Calculated properties

hydrolytic cleavage of the silicon–carbon bond in Si(OH)$_{3}$-CH$_{2}$SiH$_{3}$ (a molecular model for SiC or SiCO) by liquid water, associative reaction in pure water with 3 more waters included explicitly
functional: DLPNO-CCSD(T)/CBS//B3LYP-D4 plus ωB97M-V/SMD solvation
remark: this method missed its lab check; in ωB97M-V/SMD it lies below a neighboring minimum, so is no barrier from that side
first transition-state Gibbs energy referenced to infinitely separated reactants (silicon–oxygen bond formation and 2 hydrogen transfers, 25 °C): 119.9 kJ/mol

third transition state in the aqueous cleavage of the Si-N bond of Si(NH2)3-NH2 (a cluster model of silicon nitride) by HF with H3PO4, 3 further explicit waters, etchant at 1 mol/L, its parts already together, associative path; at this point: Si-O forms and H transfer
functional: ωB97M-V/SMD//B3LYP-D4
Wiberg index of the scissile Si–N bond to the leaving group: 0.53
charge of the central Si in Knizia's intrinsic atomic orbital scheme: 1.82 e
q$_{IAO}$(leaving N): -0.79 e
WBI(Si–O, forming): 0.07

e + GaHBr → Br + GaH+ + 2e (dissociative ionization, gas phase)
functional: r²SCAN-D4//ωB97X-D3(BJ)
remark: not checked against measurements
thermodynamic threshold energy at 0 K: 11.00 eV

InGaZnO4 (R3m) with Zr on 25% of the Ga sites (3.1×10²¹ cm⁻³), crystal with Ga and Zn in separate layers, periodic array of neutral dopants, at the undoped r2SCAN lattice, no spin-orbit coupling
functional: TASK on r²SCAN geometries
remark: the same calculation in HSE06 missed its lab check
calculated bandgap shift of the undoped host with the same number of added electrons and a uniform compensating background: -0.074 eV
blue shift of the absorption edge of the undoped host at the same electron concentration in jellium: 1.866 eV
optical effective mass of the undoped host with the same number of electrons added in a jellium background: 0.649 m_0
unscreened ħω_p (undoped host, same electron count, jellium background): 2.55 eV

Cu2O(100) with 5.6 bridging OH per nm² (a model of copper's native oxide), HfCl4 adsorbed on a full inhibitor layer of butanethiol (bound by BuSH + OH* → C4H9S* + H2O; 5.6 per nm²), 1.43 nm² cell
functional: transition-state theory on optB88-vdW//r²SCAN+rVV10
remark: not checked against measurements; with estimated vibrations
log10(k$_{des}$/s⁻¹) for molecular desorption at 150 °C: 12.6

InGaZnO4 [P2/m], W on In's site, with its cations ordered, in its lowest form at each charge
functional: DD-r²SCAN
remark: a doubtful state; not checked against measurements
relaxation volume in charge state +3 with the Fermi level at the valence band maximum: 9.3 Å³
relaxation volume at charge +3, Fermi level at the bottom of the conduction band: 20.3 Å³
formation energy shift per percent of tensile biaxial (001) strain, q = +3, at E$_{F}$ = E$_{V}$: 248 meV/%
strain derivative of the defect formation energy under uniaxial tension along [100], charge state +3, Fermi level at the VBM: 1 meV/%

Ge-Si bond oxidation in SiGe (modeled as a GeH$_{2}$(OH)-SiH$_{3}$ cluster) by peracetic acid (PAA) in aqueous solution, multistep oxidation in 1 M etchant with 3 extra explicit solvent waters
functional: LC-ωPBE-D3(BJ)/SMD//B3LYP-D4
remark: this method missed its lab check; the change with temperature is unreliable; ωB97M-V's barriers for Ge and SiGe are far above those from measured etch rates
common logarithm of the transition-state theory (TST) rate per bond per second in 1 molar etchant at 80 °C: -3.7

Ti in place of one N atom 0.8 Å below the N-terminated ε-TaN(10-11) surface, Ti relaxes off the site
functional: rev-vdW-DF2
h_Ti above the clean-surface top atomic plane: 0.70 angstrom
deviation of the titanium atom from the regular lattice position: 1.68 angstrom
shortest d(Ti–N): 1.97 angstrom
Bader charge of the titanium atom: 0.72 e
maximal displacement magnitude among host atoms: 0.23 angstrom